1. Gd,Si-codoped polar orthorhombic (Pca2_1) ZrO$_{2}$ with Gd on 6.25% and Si on 3.12% of the cation sites and compensating vacancies on 1.56% of the O sites, stress-free, one quasi-random Zr29Gd2SiO63 cell, single domain, axis 1 the long one and 3 along the polarization as counted from fluorite: DFT (PBEsol) (remark: not checked against measurements) piezoelectric coefficient d$_{31}$ 1.4 pm/V, piezoelectric coefficient d$_{32}$ -3.1 pm/V, piezoelectric coefficient d$_{15}$ 4.4 pm/V, piezoelectric coefficient d$_{24}$ 16.9 pm/V